- a-InGaZnO₄ at a low density of 4.75 g/cm³, Zn atom (bonded to 4 O; 3.86 Å from the defect) at interstitial H (charge -1; as H on metal; nearest metals Zn at 1.6 Å, Zn at 1.7 Å, Ga at 3.7 Å, In at 3.8 Å and Zn at 3.9 Å): r2SCAN (remark: such values missed their lab check; a learned potential made the glass; usually not the lowest form at this charge; includes a lasting rearrangement of the glass) C_Q(⁶⁷Zn) -21.2 MHz, electric-field-gradient (EFG) asymmetry η 0.27